crystal, case, functional, remark, stable charge state at the a-InGaZn4O7 VBM [e], thermodynamically stable charge state for EF at the a-InGaZn4O7 CBM [e]
substitutional N on an O site near the amorphous HfO2/amorphous InGaZn4O7 interface, "0.8 Å deep in the a-InGaZn4O7 layer measured from interface 2, bonded to 1 Hf, 1 In and 2 Zn", HSE06, one site in one model; shallow levels aren't counted; includes a wider rearrangement of the stack; a more oxidized form may be more stable, 5, -1
interstitial Ga near the interface of amorphous Al2O3 on amorphous InGaZn4O7, "4.7 Å into the amorphous Al2O3 from interface 1, bonded to 5 O at charge +3, bonded to 1 Al + 2 O at charge +1", TASK, one site in one model; shallow levels aren't counted, 3, 1